Simulation summary

1. TaTiN2 (space group I4_1/amd), vacancy-mediated Pd diffusion, atomically ordered alloy, impurity substituting for nitrogen and paired with a vacant nitrogen site: r²SCAN (remark: this method missed its lab check) activation energy of diffusion at a fixed vacancy concentration 2.62 eV
2. the reaction SiHCl3* → SiCl3* + H* on Si-terminated Mo3Si(110) precovered with 3.0 CO per nm², 1.35 nm² cell: harmonic transition-state theory on r²SCAN+rVV10//rev-vdW-DF2 (remark: the same calculation in rev-vdW-DF2 missed its lab check on clean surfaces' barriers; any barrier to entering the layer is left out; may be too fast, as any rise to the separated fragments isn't counted) log10(sr) at 300 °C, with sr the reactive sticking coefficient without blocking by the layer -0.2
3. layered hexagonal (held flat) ZnO with Mn on 4.17% of the cation sites, stress-free, one quasi-random Zn46Mn2O48 cell: r²SCAN (remark: not checked against measurements) unit-cell dimension a 3.426 Å, unit-cell dimension along the c axis 4.472 Å
4. ordered Mg0.75Cd0.25Te (space group P-43m), substitutional Co impurity at the Mg site, chemically ordered alloy: HSE (remark: this method missed its lab check on levels) PL FWHM (300 K, hole capture, initial charge -1) 0.25 eV
5. adsorbed HCOOH on Ru(0001) with preadsorbed PF3 at 2.9 per nm², surface cell area 1.02 nm²: rev-vdW-DF2 minimum adsorbate–surface O–Ru distance 2.16 Å, d_max(O-C) within the adsorbate 1.30 Å, d(C–H) in the adsorbate 1.10 Å, d(O–H) in the adsorbate 1.02 Å
6. the reaction Hf(NH)Br3* → Hf(NH)Br2* + Br* on Hf/N-terminated HfN(100): harmonic transition-state theory on RPBE//rev-vdW-DF2 log10 of the rate constant of the forward reaction in s⁻¹ at 200 °C 5.9, log10 of the rate constant of the forward reaction in s⁻¹ at 300 °C 7.1, log10 of the rate constant of the forward reaction in s⁻¹ at 400 °C 7.9, 300 °C reverse rate constant per site at unit coverages, log10(k/s⁻¹) 9.6
7. non-crystalline In-Ga oxide of metal composition In:Ga = 1:1, O atom (bonded to 2 In and 2 Ga; 3.76 Å from the defect) at interstitial H (charge -1; as a hydroxyl; nearest metals Ga at 2.4 Å, In at 2.7 Å, In at 2.8 Å, Ga at 3.0 Å and Ga at 3.1 Å): LAK on r²SCAN geometries (remark: such values missed their lab check; a learned potential made the glass; it may ionize in a larger cell; metals trap two of the electrons, and in HSE06 such forms are almost never as stable as charge +1) ¹⁷O NMR quadrupolar coupling parameter C_Q 2.28 MHz
8. V2N (space group P-31m), Mo migration by the vacancy mechanism, on V's site, paired with a vacancy of V: RPBE on r²SCAN geometries (remark: not checked against measurements) binding energy of the solute–vacancy pair (positive values mean binding) 0.21 eV
9. LaAlO3 with an amorphous structure, reaction La-O + CH3OH → La-OCH3 + H-O of one molecule with one La-O bond, transition state, typical 2.33 Å bond, attacked La [7 O], leaving O [1 Al, 2 La, 98° and 131° to the bond]: r²SCAN+rVV10 (remark: a learned potential made the glass; other bonds change too; the attacked bond doesn't fully break; a higher saddle may lie on the way) Bader charge on the attacked La atom 2.17 e, atoms-in-molecules (AIM) net charge of the leaving oxygen -1.49 e, Bader charge of the oxygen from the molecule -1.31 e, partial charge (Bader) on the transferred H 0.59 e
10. Si dangling bond backed by two O and one Si near the SiO2/Si(111) interface, 1.4 Å into the amorphous SiO2 from interface 1, total charge 0, reaction: Si• + HCl → Si-Cl + H: HSE (remark: one path at one site in one model; the released atom ends up bonded, not free; an end point may not be fully relaxed; more than one step, with one saddle converged; not checked against measurements) reverse activation energy 1.48 eV
11. bare Co(0001) surface, ordered monolayer of the carboxylic acid C13H23F3O2 (R-COOH → RCOO* + ½ H2, R = 12,12,12-trifluorododecyl), 3.81 molecules/nm², 1 per cell: r²SCAN+rVV10 on rev-vdW-DF2 geometries (remark: not checked against measurements) energy of reaction per attached molecule starting from the unfunctionalised substrate and the gas (negative if downhill) -2.04 eV, φ (uncoated substrate) 5.12 eV
12. CH3OH(ads) → CH2OH(ads) + H(ads) on acetylacetonate-covered Mo(110) (2.3 ligands/nm²), 1.75 nm² cell, acac: acetylacetonate: rev-vdW-DF2 (remark: this method missed its lab check on clean surfaces' barriers; the layer has a lower arrangement that the search missed; the barrier may be too high, as the path starts above the reactants' lowest state) energy barrier for the surface reaction from the adsorbed initial state 1.12 eV, activation energy of the reverse reaction from the separately adsorbed products 1.24 eV
13. silicon carbide (SiC) (space group P6_3mc), B interstitial at the C core of the vacancy-type Frank partial, 4H polytype, b = 1/4[0001], ξ along ⟨11-20⟩, faulted (0001) plane, lowest-energy core among those searched, 12.3 Å line length per defect: r²SCAN distance between B and its closest neighboring atom at the core, charge 0 1.51 Å, Löwdin Q(B), core site, charge state 0 -0.11 e, Hirshfeld-projected atomic moment of boron at the dislocation core for defect charge 0 0.03 μB, distance of the lowest-energy site from the dislocation core centre, charge state 0 0.4 Å, percentage excess in Voronoi volume, in the pristine core, at its preferred site in charge state 0 -6.8 %
14. hydroxylated α-Al2O3(0001) termination with 15.3 μ-OH/nm², C atom (in a molecule with no bond to the surface; bonded to 2 O and C) of intact adsorbed tBuCOOH, coverage = 0.73/nm2: PBEsol ΔSCF on r²SCAN+rVV10 geometries (remark: not checked against measurements; less sure, as electrons probably drifted into a level that the hole pulls down) core-level C 1s binding-energy shift (relative to C bonded to 2 O and C in gaseous tBuCOOH) -1.53 eV
15. amorphous Ga-Zn oxide (Ga:Zn = 1:1), O atom (bonded to 2 Ga and 1 Zn; 3.21 Å from the defect) at an O vacancy holding one H (charge -1; as H on metal; the missing O was bonded to 2 Ga and 2 Zn; nearest metals Ga at 1.1 Å, Ga at 1.7 Å, Zn at 2.3 Å, Zn at 2.4 Å and Zn at 3.5 Å): r²SCAN (remark: not checked against measurements; a learned potential made the glass; metals trap two of the electrons; without the cell's charged background, about 0.2 eV higher per unit of positive charge; with the core hole its sign may differ) O 1s binding energy shift without final-state effects, relative to the O average in the defect-free film -0.10 eV, change in the atom's initial-state O 1s binding energy on introducing the defect -0.22 eV
16. ordered Hf0.5Zr0.5O2 (space group P2_1), substitutional Pb impurity at the Hf site, chemically ordered alloy: DD-RSH-CAM nearest-neighbour Pb–O distance, charge state 0 2.06 Å, off-center distance of the Pb dopant, charge state 0 0.05 Å, nearest-neighbour Pb–O distance, charge state -2 2.25 Å, off-center distance of the Pb dopant, charge state -2 0.13 Å
17. Hf(NEtMe)4 adsorbed on bare bixbyite In2O3(111), associative (non-dissociative) adsorption at 0.56 nm⁻²: r²SCAN+rVV10 deformation energy of the surface 0.64 eV, molecular deformation energy on adsorption 1.91 eV, interaction energy of the deformed adsorbate and surface -5.71 eV, ΔEc,nl on adsorption (nonlocal dispersion term) -1.23 eV
18. H_i near Al2O3/As-terminated GaAs(001), Al2O3/GaAs(001) interface 2, lower As-terminated GaAs face, 1.0 Å away on the GaAs side, coordinated by 1 As (q = +1) or 1 As (q = -1): HSE (remark: one site in one model; one charge is only metastable; this method missed its lab check) defect transition level (+1/0) above EV of GaAs 1.45 eV, Ec − E(+1/0), GaAs -0.20 eV, Et − Ev (+1/0), a-Al2O3 5.10 eV, EC − Et (+1/0, a-Al2O3) 0.34 eV
19. wurtzite gallium(III) nitride, interstitial F atom complexed with a substitutional Ge impurity at the Ga site, charge +1, spin 1/2, about C1 symmetry, nucleus: Ga with 4 N at 1.89 to 1.95 Å, 1.89 Å from the atom with the most spin: HSE (remark: this charge is never the stable one) ⁶⁹Ga quadrupole coupling constant 18.0 MHz, nuclear quadrupole coupling asymmetry η 0.41, spin-up minus spin-down electron count in the atom's Voronoi cell -0.004 electrons, local s-channel spin population (PAW-sphere projection) -0.006 electrons, integrated p spin density inside the atomic PAW sphere -0.010 electrons, d-orbital spin population in the atom's PAW sphere 0.011 electrons
20. ScAl2 (space group Fd-3m), vacancy on the Al sublattice complexed with an interstitial N atom: LAK + defect scattering theory (remark: not checked against measurements) specific residual resistivity (dilute limit) 39.0 μΩ cm per at.%
21. ordered GeSe0.75S0.25 (space group P-1), substitutional Li impurity at the Ge site, ordered alloy, Wyckoff 2i, coordinated by 1 S and 2 Se at an average distance of 2.53 Å, most favourable growth limit, chemical potentials relative to the elemental phases of -2.18 eV (Li) and 0 eV (Ge): r²SCAN+rVV10 with HSE06 band edges (remark: not checked against measurements) formation energy at the VBM for charge state -1 1.06 eV, formation energy with the Fermi level at midgap 0.34 eV
22. rutile stannic oxide (space group P4_2/mnm), substitutional Ca impurity at the Sn site, total spin moment of 2 μB in the 0 charge state and 1 μB in the -1 charge state: HISS (remark: such values missed their lab check) Franck–Condon shift dFC in charge state 0, from the geometry of charge state -1 1.36 eV, HR factor, q = 0, starting at the q = -1 geometry 42, energy of the effective phonon mode at charge 0, 1D configuration coordinate for the 0/-1 transition 28 meV, Franck–Condon shift dFC in charge state -1, from the geometry of charge state 0 1.44 eV, HR factor, q = -1, starting at the q = 0 geometry 40, energy of the effective phonon mode at charge -1, 1D configuration coordinate for the 0/-1 transition 32 meV
23. polar orthorhombic Hf0.5Zr0.5O2 (space group Pca2_1) with 9.38% of the cations replaced by La and 9.38% by V, zero stress, single Hf13Zr13La3V3O64 SQS, single domain, axis 1 ∥ long axis, axis 3 ∥ P (fluorite reference): LDA (remark: not checked against measurements; functionals disagree widely) d33,f (clamped film, along c) -5.19 pm/V
24. In-substituted CdTe (F-43m, 3.12% In occupancy on the Cd site, 4.5×10²⁰ cm⁻³), ordered neutral dopants, r2SCAN+rVV10 lattice parameters of the pristine host, spin-orbit coupling neglected: LAK on r²SCAN geometries (remark: not checked against measurements; its carriers are neither clearly free nor bound) spin magnetic moment per dopant atom 0.89 μB, local magnetization on In 0.20 μB, spin moment on the atoms adjacent to In 0.35 μB
25. α-quartz SiO2 (space group P3221), B on Si's site next to interstitial K, charge +1, spin 1/2, about C1 symmetry, nucleus: O with 2 Si at 1.60 to 1.62 Å, 2.48 Å from the atom with the most spin: DD-PBE0 on HSE06 geometries isotropic part of the ¹⁷O hyperfine tensor -15.2 MHz, uniaxial hyperfine constant b of the oxygen-17 nucleus (A∥ = a + 2b) -8.20 MHz, ¹⁷O quadrupole coupling constant -5.19 MHz, spin-up minus spin-down electron count in the atom's Voronoi cell 0.041 electrons
26. interstitial F near the interface of amorphous Al2O3 on amorphous InGaZnO4, 0.2 Å into the amorphous Al2O3 from interface 1, bonded to 2 Al at charge +1, bonded to 3 Al at charge -1: HISS (remark: one site in one model; shallow levels aren't counted; includes a wider rearrangement of the stack; the defect moves or rebonds away from this site) q(EF = E_VBM), a-InGaZnO4 1 e, stable charge q with the Fermi energy at the amorphous InGaZnO4 conduction-band edge -1 e
27. Hf0.5Zr0.5O2 in the tetragonal P42/nmc structure with Zn replacing 3.12% of the cations, charge-balanced by vacancies on 1.56% of the O sites, epitaxially strained to the (111) plane of the polar phase at -2% biaxial strain, in its own lowest-energy orientation, single Zr16Hf15ZnO63 SQS: r²SCAN (remark: the same calculation in r2SCAN+rVV10 missed its lab check; the tetragonal cell is distorted, and is tetragonal only on average) ΔE vs. polar Pca21 film 10.3 meV per formula unit
28. gas-phase dissociative ionization e⁻ + MgCp(SiMe3) → MgCp⁺ + SiMe3 + 2 e⁻: r²SCAN-D4//ωB97X-D3(BJ) (remark: not checked against measurements) thermochemical threshold at 0 K 8.84 eV
29. aqueous conversion of [Sc(C2O4)(OH)(H2O)4] (pentagonal bipyramidal, singlet, ligand bound by 2 carboxyl O) to [Sc(C2O4)(OH)(H2O)3] (octahedral, singlet, ligand bound by 2 carboxyl O), balanced by liquid water; ligand, in any protonation state: oxalate: ωB97M-V/SMD//B3LYP-D4 with no outer waters (remark: not checked against measurements) standard free energy change ΔG° at 25 °C -4.7 kJ mol⁻¹
30. silicon-I, interstitial Fe atom complexed with substitutional Au, charge 0, spin 3/2, about Cs symmetry, nucleus: Si with 3 Si at 2.33 to 2.34 Å, 1 Au at 2.42 Å and 1 Fe at 2.91 Å, 2.91 Å from the atom with the most spin: HSE spin-up minus spin-down electron count in the atom's Voronoi cell 0.029 electrons, local s-channel spin population (PAW-sphere projection) 0.006 electrons, integrated p spin density inside the atomic PAW sphere 0.011 electrons
31. TiSi2(001) (Strukturbericht C54, clean surface), F atom (bonded to Si) of intact adsorbed SiF2, coverage = 0.64/nm2: r²SCAN on r²SCAN+rVV10 geometries (remark: the thin slab distorts; the surface is metastable, as it has a lower form; a bond of the surface opens) Bader charge on F in the ground state -0.86 e, net Bader charge of the core-ionized fluorine atom, core-hole charge included -0.09 e, Bader electrons gained by the adsorbate upon core-hole creation (overestimates the charge transfer) 0.90
32. additional F atom in a-Ta50Si20N30, mean across supercells: r²SCAN (remark: not checked against measurements; a most stable site has a host atom moved to another place, and a lower one may have been missed; the glass itself settled at a site, which makes this unsure; a learned potential made the glass) zero-point vibrational correction to the heat of solution at the most favorable site, from F2 gas 0.02 eV, ZPE correction to the diffusion activation energy -0.01 eV